When Mo substituting for Si in FeSi-type RuSi (P213) (1 in 16) is calculated with vdW-DF-C09 (remark: doubtful: it includes the strain energy of another functional's geometry), the substitutional energy is 2.10 eV.
We ran SOGGA on Co5FeMn (P2/m, No. 10) (remark: doubtful: it includes the strain energy of another functional's geometry) and found that its E_form is 0.03 eV/atom.
We ran r²SCAN+D4 on CdMgS2(100) surface (P-4m2, No. 115) (6.1 Å film) and found that its VBM depth below vacuum is 6.13 eV.
We ran DFT-PBEsol on Ag2YLa (Fm-3m, No. 225) and found that its mean density of states in a window of roughly ±0.2 eV centred on E_F is 0.877 states/eV per atom, its mean Fermi speed is 3.293 10⁵ m/s, its polycrystalline shear modulus in the Voigt-Reuss-Hill approximation is 20.32 GPa, its E_VRH is 55.22 GPa, its C11 is 84.88 GPa and its C12 is 55.51 GPa.
When Al8Pt2Rh3Co (Cm, No. 8) is calculated with r²SCAN+rVV10, the mean atomic volume is 14.4 Å³ per atom.
We ran WC on a (110) thin film of ZrO2 (about 7 Å thick, with Hf for the outermost Zr) and found that its VBM depth below vacuum is 6.10 eV.
We ran PBE0 on KPO2F2 (Pnma, No. 62) and found that its calculated largest eigenvalue gap in the neighborhood of the Fermi level is 7.978 eV and its calculated gap between the highest occupied and lowest unoccupied levels is 7.978 eV.
We ran HISS on AgBaSi (Immm, No. 71) and found that its mean density of states in a window of roughly ±0.2 eV centred on E_F is 0.474 states/eV per atom.
When a neutral Pd vacancy (14-fold site) in Sc2Pd3Sn2 (R3m) (28-atom cell) is calculated with r²SCAN+SOC, the mean density of states in a window of roughly ±0.4 eV centred on E_F is 0.554 states/eV per atom.
When bismuth-site tungsten (W_Bi) in BiCd2YO6 (R3, No. 146) (1 in 4) is calculated with LAK (remark: doubtful: it includes the strain energy of another functional's geometry), the substitutional energy is -4.97 eV.
When scheelite-type LuVO4 (I41/a) is calculated with DFT-r2SCAN, the electron effective mass is 2.28 m0.
When a 2D slab of SbSe2 (C2/m, No. 12) (2 layers) is calculated with DFT (LDA), the electron effective mass is 0.29 m0.
We ran DFT-r2SCAN on a neutral vacant palladium site (Va_Pd) (site 3 of 4) in Pd9ZrSb2 (P4/mmm, No. 123) (24-atom cell) and found that its mean density of states in a window of roughly ±0.4 eV centred on E_F is 0.472 states/eV per atom.
We ran DFT-r2SCAN on a neutral vacant rhodium site (Va_Rh) (14-fold site) in Ga4CoRh3 (P4/mmm, No. 123) (32-atom cell) (remark: doubtful) and found that its total spin moment per cell is 3.71 μ_B.
We ran DFT-PBEsol on MgRaSbH (P3m1, No. 156) and found that its electron effective mass is 0.25 m0.
We ran PBEsol+DMFT on Rh2RuZr3 (P4/mmm, No. 123) and found that its maximum long-time d-shell magnetic moment in the paramagnetic phase is 0.083 μ_B and its max. d-shell μ_inst is 1.481 μ_B.